| crystal | space group | system | method | remark | result |
|---|---|---|---|---|---|
| Sn on Ge's site in free-standing monolayer GeSe (puckered) | - | - | r²SCAN+rVV10 | an unsure charge correction; such values missed their lab check | E(0/2−) - E_VBM 2.07 eV; E_CBM - E(0/2−) -0.46 eV; absolute (0/-2) transition level (vacuum level = 0) -2.92 eV |
| O-covered Cu(110) at a coverage of 16.7 O atoms/nm², starting from the clean surface | - | removal of one surface atom as CuO(g), 0.72 nm² cell | RPBE//r²SCAN+rVV10 | not checked against measurements; a rebuilt layer, which a real surface needn't reach; an upper bound; r2SCAN+rVV10's magnetism here may be an artefact | E_removal (easiest site found, any ligands from the surface) 4.03 eV |
| Ru(EtCp)2 adsorbed on a free monolayer of MoS2 | - | coverage 0.72 per nm², intact | r²SCAN+rVV10 in VASP | not checked against measurements | adsorption energy, defined as E(adsorbate/surface) − E(surface) − E(free adsorbate) -0.73 eV |
| a-SiO2 with an OH site density of 4.1 sites/nm² | - | reaction O-H* + Ru(EtCp)(dmpd) → O-Ru(EtCp)* + Hdmpd (Ru(EtCp)(dmpd) = (2,4-dimethylpentadienyl)(ethylcyclopentadienyl)ruthenium) at a full inhibitor layer of (dimethylamino)trimethylsilane (bound by SiMe3(NMe2) + H* → SiC3H9* + C2H7N; 2.8 per nm²), less one molecule per cell,, 1.45 nm² cell, gas at 10 Pa | transition-state theory on ωB97M-V//r²SCAN+rVV10 | not checked against measurements; from a constrained structure, not a true saddle; one patch of a glass that a learned potential made; the slab has a lower form; the top may be a constrained point on the way into the layer; with estimated vibrations | Arrhenius activation energy for reaction from the adsorbed state (250 °C) 1.73 eV; decadic logarithm of the rate coefficient in s⁻¹ for reaction out of the adsorbed state at 250 °C -3.3; log10 k_r (reverse reaction, k_r in s⁻¹) at 250 °C 3.7; log10 of the reaction probability at 250 °C -14.6 |
| a single Ru adatom on W(110) with Ag in a quarter of its top layer | - | - | transition-state theory on r²SCAN+rVV10 | not checked against measurements; the added element's arrangement is assumed; the prefactor is assumed, and may be tenfold off | per-path rate constant for adatom exchange with a surface atom at 25 °C 2.1e-14 s⁻¹; per-path rate constant for adatom exchange with a surface atom at 100 °C 4.1e-09 s⁻¹; per-path rate constant for adatom exchange with a surface atom at 250 °C 0.0043 s⁻¹; per-path rate constant for adatom exchange with a surface atom at 400 °C 9.5 s⁻¹ |
| single adsorbed ruthenium atom on (110)-oriented molybdenum strained 3% in biaxial tension | - | - | transition-state theory on PBEsol with r²SCAN+rVV10's prefactor | not checked against measurements | single-path hopping rate in the most favourable direction at 25 °C 1.5 s⁻¹; single-path hopping rate in the most favourable direction at 100 °C 400 s⁻¹; single-path hopping rate in the most favourable direction at 250 °C 230000 s⁻¹; single-path hopping rate in the most favourable direction at 400 °C 7.7e+06 s⁻¹ |
| P42/nmc tetragonal ZrO2, Mg on 3.12% of cation sites, compensating O vacancies on 1.56% of O sites | - | clamped to the polar phase's (111) plane at -2% biaxial strain, in its own lowest orientation, one quasi-random Zr31MgO63 cell | r²SCAN+rVV10 | this method missed its lab check | energy above the polar Pca2_1 film -3.8 meV per formula unit |
| Ru(0001), with a quarter layer of O in hcp hollows (2×2) | - | C atom (in C3H9AlN; bonded to 3 H and N; one of 3 alike) of reacted AlH3(NMe3) (split into C3H11AlN (on O and Ru) and H (on Ru)), coverage 0.99 per nm² | RPBE ΔSCF on r²SCAN+rVV10 geometries | its lab check passed, but had no case like this; other products may be lower; the hole is probably overscreened in this small cell | carbon 1s electron binding energy below the Fermi level after calibration against a single experimental peak 287.21 eV |
| a parallel bilayer of WSe2 sliding from AbA BcB to AbA CaC stacking | - | at +2% biaxial strain, sites lettered from the bottom, anions in capitals | rev-vdW-DF2 | not checked against measurements | unit-cell parameter frozen at the single-layer value for the imposed strain 3.365 Å; change in the vacuum-to-vacuum electric potential difference, top minus bottom 122.2 mV; half the magnitude of the change in 2D out-of-plane polarization on switching 0.541 pC/m; C11 (2D, monolayer) 107.4 N/m; C12 (2D, monolayer) 20.1 N/m |
| amorphous indium gallium oxide with an atomic In:Ga ratio of 1:2 | - | In atom (neighbours O at 2.12, 2.13, 2.15, 2.16 and 2.22 Å; nearest metal Ga at 3.15 Å; 4.81 Å from the defect) at an O vacancy (charge +1; the missing O was bonded to 2 Ga; nearest metals Ga at 1.7 Å, Ga at 1.9 Å, Ga at 2.6 Å, In at 3.3 Å and In at 3.6 Å) | LAK on r²SCAN geometries | a learned potential made the glass; this form is never the stable one in HSE06 | spin-up minus spin-down s-electron count in the atomic PAW sphere 0.005 electrons; p contribution to the atom's net spin in its projector augmented-wave (PAW) sphere 0.005 electrons; n_d↑ − n_d↓ in the atom's PAW sphere 0.002 electrons |
| gas-phase ion-pair formation e⁻ + EtCp → C7H8⁺ (SMILES CCC1=CC=C[C]1) + H⁻ + e⁻ | - | parent molecule: ethylcyclopentadienyl radical | CCSD(T)//ωB97X-D3(BJ) | not checked against measurements; a ground state's spin is unsure | 0 K thermochemical threshold energy 12.28 eV |
| the gas-phase dissociative ionization e⁻ + 1-C4F8 → C2F5 + C2F3⁺ + 2 e⁻ | - | parent molecule: octafluoro-1-butene | ωB97M-V//ωB97X-D3(BJ) | a ground state's spin is unsure | 0 K thermochemical threshold energy 14.50 eV |
| Au | Fm-3m | Cr on Au's site | RPBE | the same calculation in PBEsol missed its lab check | relaxation volume -2.2 Å³; dE_f/dε for biaxial strain in the (111) plane, tension positive 10 meV/%; strain derivative of the defect formation energy under uniaxial tension along [100] 1 meV/% |
| β-Si3N4(0001) with 6.0 NH2/nm² and 6.0 NH/nm² | - | band of the rock of NH2 bonded to Si (7 modes per cell) at the reacting site before the step N-H* + MoCl5 → N-MoCl4* + HCl, 1.5 nm² cell | DFT (PBEsol) | not checked against measurements; rough, from few k-points | in-plane infrared intensity I_x + I_y per cell 610 km/mol |
| a free-standing (100) film of 6 cation layers cut from antipolar orthorhombic (Pbca) HfO2 | - | indexed on a 10.0 × 5.2 × 5.0 Å cell, with 4 H2O taken up on each face per 26 Å² cell | one-shot HSE06 on r²SCAN+rVV10 orbitals and geometries | the same calculation in r2SCAN+rVV10 missed its lab check | surface energy (mean of both faces, relative to the crystal and free H2O at 0 K) -0.6 J m⁻²; E_ads per H2O on the clean slab (negative if exothermic) -1.061 eV |
| wurtzite ZnO | No. 186 | tin substitutional on zinc (Sn_Zn), charge +2, no free-carrier scattering, 1e20 defects/cm³, 300 K, relaxation-time approximation | HSE06 (partly with r²SCAN force constants) + T-matrix and Boltzmann transport | the same calculation in r2SCAN missed its lab check on dopants that give free carriers; the defect's scattering is probably a little low; the change in the bonds probably reaches beyond the atoms calculated | frequency below which phonons carry 50% of the heat 1.8 THz; phonon mean free path at 50% cumulative thermal conductivity 170 nm |
| amorphous indium gallium oxide with an atomic In:Ga ratio of 3:1 | - | In atom (bonded to 6 O; 2.56 Å from the defect) at interstitial H (charge +1; as a hydroxyl; nearest metals Ga at 2.3 Å, In at 2.6 Å, In at 2.8 Å, In at 3.0 Å and In at 3.0 Å) | r2SCAN meta-GGA | such values missed their lab check, which had only other elements; a learned potential made the glass | ¹¹⁵In quadrupole coupling C_Q (eQV_zz/h) -188 MHz; quadrupole asymmetry parameter η 0.59 |
| reaction Ir(EtCp)(CO)2(g) + 1/2 H2O2(g) → Ir(s) + cyclo[C(CHCH3)CHCHCHCH](g) + 2 CO(g) + H2O(g) | - | - | rev-vdW-DF2 | this method missed its lab check, putting depositions too far uphill | E_elec(products) − E_elec(reactants) 0.65 eV; Gibbs reaction energy at 200 °C, all gases at 1 bar each -1.34 eV; Gibbs reaction energy at 300 °C, all gases at 1 bar each -1.72 eV; Gibbs reaction energy at 400 °C, all gases at 1 bar each -2.09 eV |
| monoclinic ZrO2 | No. 14 | tellurium substitutional on oxygen (Te_O), on the O site with 4 Zr neighbours at a mean 2.21 Å, net spin 0 μB at charge +4 and 1 μB at charge +3 | r2SCAN meta-GGA | it has rearranged away from the named sites; one charge is never the lowest (negative U); such values missed their lab check | lattice relaxation energy in charge state +4, starting from the relaxed structure of charge state +3 1.42 eV; mean number of phonons emitted (Huang–Rhys factor) on relaxing in charge state +4 from the charge +3 geometry 40; effective vibrational quantum ħΩ at charge +4 along the generalized coordinate Q between charge states +4 and +3 32 meV; lattice relaxation energy in charge state +3, starting from the relaxed structure of charge state +4 1.23 eV; mean number of phonons emitted (Huang–Rhys factor) on relaxing in charge state +3 from the charge +4 geometry 41; effective vibrational quantum ħΩ at charge +3 along the generalized coordinate Q between charge states +4 and +3 25 meV |
| Cl(ads) on CoSi2(110), Co/Si-terminated | - | - | RPBE//rev-vdW-DF2 | the same calculation in rev-vdW-DF2 missed its lab check | energy of adsorption (negative = exothermic) -2.90 eV; formation energy referenced to gas-phase HCl and H2 -0.70 eV |
| the gas-phase reaction ZnMe(iBu) → ZnHMe + Me2C=CH2 | - | - | PBE0-D3(BJ) | not checked against measurements | H_TS − H_reactants at 298 K, single step 172.5 kJ/mol; molar entropy of activation for one step at 298 K and 1 bar -10 J/(mol K) |
| Pca2_1 Hf0.5Zr0.5O2 (101) slab in vacuum (8 cation layers) | - | polar axis c, Hf and Zr in alternate planes, with 2 × (O replaced by 2 F) on each face per 37 Å² cell | r²SCAN+rVV10 | not checked against measurements; it may have no barrier to the lower form; only metastable | mean bond length of F bound to 3 cations (inside the film) 2.24 Å; mean Bader charge of F bound to 3 cations (inside the film) -0.80 e |
| (001)-cut slab of θ-Al2O3 (C2/m) with 6 cationic layers and vacuum on both sides | - | indexed on a 11.8 × 2.9 × 5.6 Å cell, 2×1 cell, with 1 H2O taken up on each face per 34 Å² cell | r²SCAN+rVV10 | not checked against measurements; sensitive to the arrangement of H; the k-mesh can miss a band edge | IP (average of both sides) 6.55 eV; electron affinity averaged over both surfaces 2.07 eV; theoretical bandgap (counting any surface states) 4.5 eV |
| N on O's site in amorphous In-Ga-Zn oxide (In:Ga:Zn = 5:1:3) | - | at an O site originally bonded to In at 2.07 Å, Zn at 2.15 Å, In at 2.23 Å, In at 2.34 Å | r2SCAN meta-GGA | a learned potential made the glass; not checked against measurements, and a related check on crystals missed; a single hole may be bound too weakly; one site in one model; may include the glass's own relaxation; in a larger cell the conduction band may take its electrons | E_CBM - E(+/0) 0.65 eV; E(+/0) - E_VBM 0.53 eV |
| gas-phase reaction SiH2(OH2) → SiH2 + H2O | - | - | a collision-limit estimate on r²SCAN-D4//PBE0-D3(BJ) | not checked against measurements | upper bound on log10(k∞/s⁻¹) at 200 °C 8.6; upper bound on log10(k∞/s⁻¹) at 300 °C 9.9; upper bound on log10(k∞/s⁻¹) at 400 °C 10.8 |
| amorphous In-Ga-Zn-O (In:Ga:Zn = 1:4:1) | - | O atom (bonded to 3 Ga at 1.81 to 1.98 Å), defect-free, quenched sample 1 | LAK on r²SCAN geometries | such values missed their lab check; a learned potential made the glass; the sign means little, as η is near 1 | ¹⁷O QCC (C_Q) 3.90 MHz |
| decomposition of adsorbed CCHCHC to adsorbed CHCHC and adsorbed atomic carbon on the Rh(111) surface | - | - | harmonic transition-state theory on optB88-vdW//rev-vdW-DF2 | the same calculation in rev-vdW-DF2 missed its lab check on barriers | base-10 logarithm of the forward reaction rate constant in s⁻¹ at 200 °C -3.1; base-10 logarithm of the forward reaction rate constant in s⁻¹ at 300 °C -0.3; base-10 logarithm of the forward reaction rate constant in s⁻¹ at 400 °C 1.7; log10 of the site-normalized backward rate constant in s⁻¹ at unit coverages, 300 °C 4.1 |
| amorphous gallium zinc oxide with an atomic Ga:Zn ratio of 5:1 | - | O atom (neighbours Ga at 1.81 Å (which has 4 O), Ga at 1.84 Å (4 O), Ga at 2.12 Å (5 O); H at 2.09 Å; 2.09 Å from the defect) at interstitial H (charge 0; as H on metal; nearest metals Ga at 2.0 Å, Ga at 2.1 Å, Ga at 2.3 Å, Ga at 2.5 Å and Ga at 3.0 Å) | LAK on r²SCAN geometries | a learned potential made the glass; this form is never the stable one in HSE06 | isotropic ¹⁷O hyperfine constant a_iso -55.0 MHz; smallest-magnitude ¹⁷O A-tensor principal component -28.0 MHz; ¹⁷O hyperfine tensor eigenvalue of second-largest magnitude -29.0 MHz; principal ¹⁷O hyperfine coupling constant of largest magnitude -109 MHz |
| the gas-phase reaction AlEt2Cl + H2O → AlEt2(OH) + HCl | - | - | PBE0-D3(BJ) | not checked against measurements | reaction enthalpy change, ΔH_rxn (298 K) 36.3 kJ/mol; molar reaction entropy Δ_rS_m at 298 K and 1 bar -2 J/(mol K) |
| H-covered Ge(110) | - | neutral P atom on Ge's site, 1.36 nm² cell | RPBE//r²SCAN+rVV10 | r2SCAN+rVV10 missed its lab check | surface segregation energy from the 6th atomic layer, negative if favorable 0.09 eV; segregation energy from the sixth atomic layer to the second atomic layer, negative if favourable 0.13 eV; ΔE_seg from layer 6 to layer 3, negative when the atom prefers layer 3 0.04 eV; segregation energy from layer 6 to layer 4, negative if favorable 0.00 eV; segregation energy from the sixth atomic layer to the top atomic layer, with that site's H gone to the gas as ½ H2 (negative if favourable) -1.13 eV |
| Ge | No. 227 | Ge PKA, bonded to 4 Ge, 144-atom cell at 0 K, kicked about 3° off [100], 52° from pointing at a bonded neighbour, on a line that passes 1.9 Å from the Ge atom 1.5 Å ahead, one trajectory after a recoil of 17.2 eV | HSE06 on r²SCAN geometries | not checked against measurements | highest potential energy of any trajectory frame, referenced to the ideal crystal 15.09 eV |
| appearance of Cl⁺ from gaseous HfCl3(OSiH3) under electron impact (co-products: HfCl2(OSiH3) + 2 e⁻) | - | - | ωB97M-V//ωB97X-D3(BJ) | not checked against measurements | 0 K thermochemical threshold energy 18.28 eV |